Simulation summary

Formula & Symmetry & Case & expt. & Theory & Remark & Result \\
\hline
Ge1 Li3 Sb3 Te7 & No. 146 & - & - & HSE06 & - & calculated least direct gap 1.05 eV \\
Hg4Nb3S6 & P-62m & - & - & r²SCAN+rVV10, from the optical spectrum & - & plasma energy of the free electrons 2.87 eV \\
Cl2 Mg1 O4 & No. 14 & - & - & r2SCAN & - & electronic permittivity 2.78 \\
Cu1 Sr1 & No. 194 & - & - & r2SCAN & - & volume 31 Å³ per atom \\
Hg2 Mg1 S4 Zn1 & No. 7 & - & - & at 0 K, r²SCAN & - & largest clamped Pockels coefficient r 6.83 pm/V; clamped n³r over the permittivity along the field in the best direction 8.14 pm/V; largest clamped n³r 104.5 pm/V \\
H2 Nb2 Sb1 Te3 & No. 6 & - & - & r2SCAN & - & calculated band gap 0.0 eV \\
Ag2 P2 Th1 & No. 164 & - & - & DD-r²SCANH with spin-orbit coupling & - & excess of the least direct gap over the band gap by DD-r2SCANH 0.36 eV \\
rock salt YO & - & - & - & r2SCAN & - & net moment 0.0 μB per atom \\
half-Heusler TiPtSn & No. 216 & - & - & r2SCAN & - & density 10.14 g/cm³; energy above competing phases -259 meV/atom; cohesive energy 5.48 eV/atom \\
Cu1 O2 Ru1 & No. 166 & - & - & r2SCAN & - & root-mean-square Fermi velocity 3.24 10⁵ m/s; ratio of the middle to the lowest plasma frequency 3.4 \\
Ca2Ir2Ge & C2/m & - & - & r2SCAN & - & volume 21 Å³ per atom \\
Al2 Au2 Dy1 & No. 129 & - & - & r2SCAN & - & coherence length without defects 1403 nm; London penetration depth without defects in r2SCAN 42 nm; product of λ and the phonons' mean square energy in r2SCAN 133 meV²; logarithmic mean energy of the phonons that couple in r2SCAN 10.4 meV \\
Mo1 Na1 O6 V1 & No. 7 & - & - & r2SCAN & - & density 4.03 g/cm³; cohesive energy 5.41 eV/atom \\
N4 Sc1 Ti3 & No. 221 & - & - & r²SCAN, for the best-conducting or the mean polarisation & above a zero of ε1 at 2.34 eV that is too damped to count & energy of the lowest plasmon for the best-conducting or the mean polarisation 13.19 eV \\
H1 O1 Tl1 & No. 4 & - & - & r2SCAN & - & electronic permittivity by r2SCAN 5.19 \\
BiSbO2I2 & Pmma & - & - & r²SCAN+D4 & - & net moment 0.0 μB per atom \\
In3 Li1 Mg2 & No. 51 & - & - & r²SCAN, for the best-conducting or the mean polarisation & - & energy of the lowest plasmon for the best-conducting or the mean polarisation 11.60 eV \\
Li3 Mo1 Ni1 O5 & No. 2 & - & - & r²SCAN+U & - & largest atomic moment 1.66 μB; magnetisation 0.00 T; lead of parallel spins over the best other order -8 meV per magnetic atom \\
Sc1 Te2 Zr1 & No. 164 & - & - & r²SCAN+rVV10 & - & energy of formation -1.1 eV per atom \\
beta-PbO & Pbcm & gap: HSE06, wavelength: 589, thickness: 500 & refractive index 2.61 (massicot, at 589 nm), size of the birefringence 0.2 (massicot) & an independent-particle absorption spectrum (r²SCAN+rVV10, shifted to HSE06's gap) & on HSE06's gap & absorption coefficient at 589 nm 0.00 per μm; limiting solar efficiency of a film 500 nm thick 2.2 %; refractive index at 589 nm 2.62; birefringence at 589 nm 0.123; Abbe number 11.5 \\
TiNb3CuGe & C2 & - & - & r2SCAN & - & volume 16 Å³ per atom \\
PdZnAs & F-43m & - & - & r2SCAN & - & volume 17 Å³ per atom \\
Br3 Ge1 Na1 & No. 161 & - & - & PBEsol & - & static permittivity 20 \\
WMoSe2S2 & P-6m2 & - & - & r²SCAN+D4 & - & energy of formation -0.8 eV per atom \\
Lu1 Na1 Sn1 & No. 216 & - & - & r2SCAN & - & net moment 0.0 μB per atom \\
RuP2S2 & Cmce & - & - & r2SCAN & - & net moment 0.0 μB per atom \\
Ca1 Li2 O7 Ta2 & No. 139 & - & - & HSE06 & - & calculated band gap 3.7 eV \\
Mo2 Na1 S4 & No. 166 & wavelength: 633, thickness: 10 & - & PBEsol, from the optical spectrum & - & plasma energy of the free electrons 3.54 eV \\
Au2 Ba1 H2 & No. 187 & - & - & PBEsol & - & phonon-limited resistivity at 300 K along the best direction 26.38 μΩ cm; ratio of the highest to the lowest resistivity by direction 3.06; phonon-limited resistivity at 77 K by Ziman's formula 7.65 μΩ cm; rise of the phonon-limited resistivity with temperature at 300 K 0.367 % per K; Drude lifetime of the electrons at 300 K 11.0 fs; plasma energy in PBEsol 3.62 eV \\
Cs2Cu2SnTe4 & C222 & - & - & r²SCAN+rVV10 & - & energy of formation -0.5 eV per atom \\
CsKSnClF3 & Pnma & - & - & the Bethe-Salpeter equation (on r²SCAN's bands) & - & binding energy of the lowest singlet exciton by the Bethe-Salpeter equation 1.277 eV; height of the first bright exciton above the lowest singlet 7 meV; separation of the lowest singlet from the first that isn't dark 7 meV; total oscillator strength of the first bright exciton 1.99 per nm³; best-polarised oscillator strength of the first bright exciton 6.0 per nm³; height of the lowest singlet exciton above the lowest triplet 669.4 meV \\
Ba1 H3 K1 Pd1 & No. 194 & - & - & PBE & - & volume 19 Å³ per atom \\